Calculated properties

With rVV10, we obtain for a neutral Mn interstitial in VMn2Se3 (Pm) (24-atom cell) a maximum host-atom displacement of 0.163 angstrom.
Calculations on a neutral V interstitial in VGeO4 (I-4) (30-atom cell) with r2SCAN yield a maximum host-atom displacement of 0.589 angstrom.
Calculations on neutral V_{S} in CrAg₃S₄ (No. 121) (32-atom host supercell) with r2SCAN yield a maximum host-atom displacement of 0.982 angstrom.
Calculations on a neutral P interstitial in Na3POS3 (Cmc21) (32-atom cell) with HSE06 yield a maximum host-atom displacement of 0.935 angstrom.
With HSE06, we obtain for neutral Oᵢ in calcium titanium trioxide (No. 148) (40-atom host supercell) a maximum host-atom displacement of 0.866 angstrom.
With r2SCAN, we obtain for neutral Liᵢ in GaAl₆BN₈ (No. 216) (32-atom host supercell) a maximum host-atom displacement of 0.682 angstrom.
Calculations on a neutral Sr interstitial in SrPt2Zn4 (P42/mnm) (28-atom cell) with r2SCAN yield a maximum host-atom displacement of 0.730 angstrom.
Calculations on neutral Yᵢ in Y₂Cu₂Ga (No. 12) (35-atom host supercell) with r2SCAN yield a maximum host-atom displacement of 2.382 angstrom.
With HSE06, we obtain for neutral Se_{Te} in SrLaAgSeTe₂ (No. 63) (36-atom host supercell) a maximum host-atom displacement of 0.103 angstrom.
Calculations on neutral Nᵢ in Sc₂Cu₂Bi (No. 127) (30-atom host supercell) with r2SCAN yield a maximum host-atom displacement of 0.131 angstrom.
With r2SCAN, we obtain for a neutral K interstitial in KMnF4 (P21/c) (24-atom cell) a maximum host-atom displacement of 1.810 angstrom.
With r2SCAN, we obtain for neutral Laᵢ in LaPd₃In₂ (No. 194) (36-atom host supercell) a maximum host-atom displacement of 0.562 angstrom.
Calculations on neutral V_{Ti} (14-fold site) in Ti₄Fe₅Al (No. 123) (40-atom host supercell) with r2SCAN yield a maximum host-atom displacement of 0.139 angstrom.
Calculations on neutral Hᵢ in V₂NbMoTe₈ (No. 25) (24-atom host supercell) with r2SCAN+rVV10 yield a maximum host-atom displacement of 0.090 angstrom.
With PBEsol, we obtain for neutral Biᵢ in NiIn₆Bi₂ (No. 157) (27-atom host supercell) (remark: doubtful: the cell, or its vacuum, may be too small for this result) a maximum host-atom displacement of 2.008 angstrom.
With r2SCAN, we obtain for neutral Rhᵢ in SrRhGa₆ (No. 123) (32-atom host supercell) a maximum host-atom displacement of 0.095 angstrom.
Calculations on neutral Liᵢ in RbLuO₂ (No. 194) (32-atom host supercell) with r2SCAN yield a maximum host-atom displacement of 0.459 angstrom.
With r2SCAN, we obtain for a neutral Ni vacancy (12-fold site) in Ni6BSi2 (P31m) (27-atom cell) a maximum host-atom displacement of 0.223 angstrom.
Calculations on neutral Nᵢ in Ti₃Nb₂Al₂C₃ (No. 166) (40-atom host supercell) with r2SCAN yield a maximum host-atom displacement of 0.204 angstrom.
Calculations on a neutral La interstitial in La3Ag3In (P-1) (28-atom cell) with r2SCAN yield a maximum host-atom displacement of 0.409 angstrom.
With r2SCAN, we obtain for a neutral H interstitial in La4As2SbBi (P2/m) (32-atom cell) a maximum host-atom displacement of 0.178 angstrom.
Calculations on neutral Alᵢ in V₄AlSe₈ (No. 216) (26-atom host supercell) with r2SCAN (remark: doubtful) yield a maximum host-atom displacement of 0.284 angstrom.
Calculations on a neutral F interstitial in CrMn3S6 (R-3) (30-atom cell) with PBEsol yield a maximum host-atom displacement of 0.182 angstrom.
Calculations on a neutral Ti interstitial in Ti6Co5 (Cmmm) (33-atom cell) with PBEsol yield a maximum host-atom displacement of 0.126 angstrom.
Calculations on a neutral H interstitial in Tl3OAt (P63/mmc) (30-atom cell) with r2SCAN yield a maximum host-atom displacement of 0.120 angstrom.
Calculations on neutral Fᵢ in B₂PSb (No. 160) (32-atom host supercell) with r2SCAN yield a maximum host-atom displacement of 0.874 angstrom.
With PBEsol, we obtain for neutral Oᵢ in H₄CoO₂Br₂ (No. 12) (27-atom host supercell) a maximum host-atom displacement of 1.805 angstrom.
Calculations on neutral Seᵢ in Ni₃GeSe₄ (No. 121) (32-atom host supercell) with r2SCAN yield a maximum host-atom displacement of 1.909 angstrom.
Calculations on a neutral H interstitial in Na2TlAs (P21/m) (32-atom cell) with r2SCAN yield a maximum host-atom displacement of 0.215 angstrom.
Calculations on neutral Oᵢ in Nb₄NiP (No. 124) (24-atom host supercell) with r2SCAN yield a maximum host-atom displacement of 0.161 angstrom.
Calculations on neutral Liᵢ in CdZn₇S₆Te₂ (No. 8) (32-atom host supercell) with r2SCAN yield a maximum host-atom displacement of 0.192 angstrom.
With r2SCAN, we obtain for neutral Oᵢ in RuIrO₄ (No. 65) (24-atom host supercell) a maximum host-atom displacement of 0.625 angstrom.